Computed values

Crystal  Space group  Functional  Result  experimental value
Ag1 Cl3 Co1  P3m1  r2SCAN+rVV10  crystal density 4.37 g cm⁻³; energy relative to competing phases 140 meV per atom; cohesive energy (E_coh) 3.19 eV atom⁻¹  -
Cs2AgCl4  P4/mmm  r2SCAN+rVV10  crystal density 3.30 g cm⁻³; energy relative to competing phases 75 meV per atom; cohesive energy (E_coh) 3.03 eV atom⁻¹  -
O5 Pb2 W1  C2/m  r²SCAN  crystal density 7.98 g cm⁻³; energy relative to competing phases 4 meV per atom; cohesive energy (E_coh) 5.35 eV atom⁻¹  -
Cs2 I6 Th1  Fm-3m  PBE  crystal density 4.43 g cm⁻³; energy relative to competing phases -64 meV per atom; cohesive energy (E_coh) 3.18 eV atom⁻¹  -
NaCaVO4  Cmcm  r²SCAN  crystal density 3.05 g cm⁻³; energy relative to competing phases 13 meV per atom; cohesive energy (E_coh) 5.59 eV atom⁻¹  -
Ir1 K2 O3  Immm  r²SCAN  crystal density 5.16 g cm⁻³; energy relative to competing phases 13 meV per atom; cohesive energy (E_coh) 4.20 eV atom⁻¹; DOS(E_F) 0.18 per eV per atom  -
Cs2SnTeS2  C2/m  r2SCAN+rVV10  crystal density 3.91 g cm⁻³; energy relative to competing phases 19 meV per atom; cohesive energy (E_coh) 3.33 eV atom⁻¹  -
Li2(OH)Cl  Pmma  r2SCAN+rVV10  crystal density 1.98 g cm⁻³; energy relative to competing phases 10 meV per atom; cohesive energy (E_coh) 3.79 eV atom⁻¹  -
Bi1 Eu2 K1 O1  P4/mmm  r²SCAN  crystal density 7.13 g cm⁻³; energy relative to competing phases 112 meV per atom; cohesive energy (E_coh) 3.69 eV atom⁻¹; DOS(E_F) 0.25 per eV per atom  -
EuOBr  P4/nmm  r²SCAN  crystal density 6.35 g cm⁻³; energy relative to competing phases -96 meV per atom; cohesive energy (E_coh) 4.81 eV atom⁻¹; DOS(E_F) 0.27 per eV per atom  density = 6.67 g/cm³
Li1 Lu1 O2  R-3m  PBE  crystal density 6.13 g cm⁻³; cohesive energy (E_coh) 5.82 eV atom⁻¹  -
Sn1 Sr2  Fm-3m  PBE  crystal density 3.76 g cm⁻³; cohesive energy (E_coh) 2.73 eV atom⁻¹  Sn1 Sr2 (NiSiTi type, Pnma): density = 4.29 g/cm³ (X-ray diffraction)
(C4H8S2)(Br2)  P-1  r2SCAN+D4  crystal density 2.28 g cm⁻³; energy relative to competing phases 68 meV per atom  -
Ca8NiC  P-3m1  r²SCAN  crystal density 1.89 g cm⁻³; energy relative to competing phases 138 meV per atom; cohesive energy (E_coh) 2.83 eV atom⁻¹; DOS(E_F) 0.64 per eV per atom  -
ordered BSe0.5S0.5  R-3m  r2SCAN+rVV10  crystal density 3.68 g cm⁻³; energy relative to competing phases 38 meV per atom; cohesive energy (E_coh) 4.92 eV atom⁻¹  -
Ba1 Co2 O6 Ta1  P1  r2SCAN+U  crystal density 5.93 g cm⁻³  -
ordered GaAs0.25P0.75  I-42m  r²SCAN  crystal density 4.45 g cm⁻³; energy relative to competing phases 4 meV per atom; cohesive energy (E_coh) 3.55 eV atom⁻¹  -
Au1 Cs1 O1  I4/mmm  r²SCAN  crystal density 7.09 g cm⁻³; energy relative to competing phases -76 meV per atom; cohesive energy (E_coh) 3.26 eV atom⁻¹  Au1 Cs1 O1 (tetragonal, KAgO type, I-4): density = 7.21 g/cm³ (X-ray)
Cl2 O11 Te4 Zr2  P-1  r2SCAN+rVV10  crystal density 4.89 g cm⁻³; energy relative to competing phases -20 meV per atom; cohesive energy (E_coh) 4.91 eV atom⁻¹  -
Br1 Cr1 Cs2 I4  P4/mmm  r2SCAN+U  crystal density 4.14 g cm⁻³; energy relative to competing phases 89 meV per atom; DOS(E_F) 0.56 per eV per atom  -
As1 Be1 Co1  Pnma  r²SCAN  crystal density 6.92 g cm⁻³; cohesive energy (E_coh) 3.78 eV atom⁻¹; DOS(E_F) 0.374 per eV per atom  -
B2 F7 Na1  P21  r²SCAN  crystal density 2.03 g cm⁻³; energy relative to competing phases 2 meV per atom; cohesive energy (E_coh) 5.07 eV atom⁻¹  -
Mg3HgSe4  P-43m  r2SCAN+rVV10  crystal density 4.58 g cm⁻³; energy relative to competing phases 31 meV per atom; cohesive energy (E_coh) 3.26 eV atom⁻¹  -
Gd5Ru2O12  C2/m  r²SCAN  crystal density 7.59 g cm⁻³; energy relative to competing phases -29 meV per atom; cohesive energy (E_coh) 6.44 eV atom⁻¹  -
Bi1 Mg1 Na1  Pnma  r²SCAN  crystal density 5.08 g cm⁻³; energy relative to competing phases 12 meV per atom; cohesive energy (E_coh) 2.21 eV atom⁻¹  -
B3 Dy1 O6  C2/c  r2SCAN+rVV10  crystal density 5.14 g cm⁻³; energy relative to competing phases 34 meV per atom  -
Li4CuAlSe4  Pmmn  r2SCAN+rVV10  crystal density 3.62 g cm⁻³; energy relative to competing phases 39 meV per atom; cohesive energy (E_coh) 3.64 eV atom⁻¹  -
Al1 O2 Rb1  Fd-3m  PBE  crystal density 3.59 g cm⁻³; cohesive energy (E_coh) 5.10 eV atom⁻¹  -
olivine Mn2GeS4  -  r²SCAN  crystal density 3.64 g cm⁻³; energy relative to competing phases -2 meV per atom; cohesive energy (E_coh) 3.98 eV atom⁻¹  density = 3.59 g/cm³ (orthorhombic, calculated from X-ray cell)
scheelite-type HfGeO4  -  r²SCAN  crystal density 8.45 g cm⁻³; energy relative to competing phases -14 meV per atom; cohesive energy (E_coh) 6.42 eV atom⁻¹  -
Au3 Fe1  P4/mmm  r²SCAN  crystal density 16.19 g cm⁻³; energy relative to competing phases 122 meV per atom; cohesive energy (E_coh) 3.61 eV atom⁻¹; DOS(E_F) 0.60 per eV per atom  -
CaAl2Si2-type BaMg2As2  P-3m1  PBE  crystal density 4.07 g cm⁻³; energy relative to competing phases -119 meV per atom; cohesive energy (E_coh) 3.13 eV atom⁻¹  -